{"compound": "4H-SiC", "space_group": "P63mc", "system": "Cl on C's site next to interstitial F, 4H polytype, charge +1, spin 1/2, on the hexagonal site of C, about C1 symmetry, nucleus: Si with 4 C at 1.88 to 1.90 Å and 1 Si at 2.63 Å, 2.63 Å from the atom with the most spin", "method": "hybrid DFT (HSE06)", "remark": "rough, as it's sensitive to the k-mesh; the isotropic part lacks core polarization", "isotropic HFCC of ²⁹Si [MHz]": -35.0, "A_dip(²⁹Si) (A∥ = A_iso + 2A_dip) [MHz]": -1.32}
{"compound": "diamond cubic silicon", "system": "Au_Si-S_Si, charge 0, spin 1/2, about Cs symmetry, nucleus: Si with 3 Si at 2.32 to 2.36 Å and 1 Au at 2.38 Å, 2.38 Å from the atom with the most spin, mean of 2 alike", "method": "r2SCAN on HSE06 geometries", "remark": "the isotropic part lacks core polarization", "isotropic HFCC of ²⁹Si [MHz]": -111, "A_dip(²⁹Si) (A∥ = A_iso + 2A_dip) [MHz]": -20.9}